We ran PBEsol+DMFT on WV2C3 (space group Amm2) and found that its largest lasting moment of a d shell in the paramagnet is 0.243 μB, its largest instantaneous moment of a d shell is 1.745 μB and its mass enhancement of the quasiparticles is 1.202.